Computed values

[DFT-HSE06] kermesite (Sb2OS2) (P-1): calculated smallest direct gap = 1.96 eV, calculated band gap with SOC = 1.90 eV, calculated Eg^dir (with SOC) = 1.90 eV
[DFT-r2SCAN] TmPdZn (P6̄2m, no. 189): Tm 5d electron count per atom (filled states) = 2.2, occupied Tm 5d band centre relative to EF = -2.54 eV, Pd 4d electron count per atom (filled states) = 9.4, occupied Pd 4d band centre relative to EF = -3.67 eV, Zn 3d electron count per atom (filled states) = 10, occupied Zn 3d band centre relative to EF = -7.35 eV